Simulation summary

According to LDA+U, an ultrathin sheet of NiClI (R3m) (2 layers thick) has a total magnetic moment per atom of 0.66 μB/atom.
According to PBEsol, GaAlBiScO6 (R3) has a hole conductivity effective mass (directional harmonic mean) of 1.610 m0, a G_Hill of 77.96 GPa, a Young's modulus (Voigt–Reuss–Hill average) of 201.3 GPa, an elastic constant C11 of 314.7 GPa, an elastic constant C12 of 152.0 GPa and an elastic constant C13 of 85.31 GPa.
In the lab, Ga2O3 (monoclinic, C2/m) shows a band gap of 4.9 eV. At the HSE06@PBE level, Ga2O3 (P-1) shows a calculated widest gap in the density of states around E_F of 3.656 eV and a calculated HOMO-LUMO energy gap ΔE_HL of 3.656 eV.
According to r2SCAN, ordered Sn0.5Ge0.5O2 (Cmmm) (remark: doubtful: it includes the strain energy of another functional's geometry) has an E_form of -1.83 eV per atom.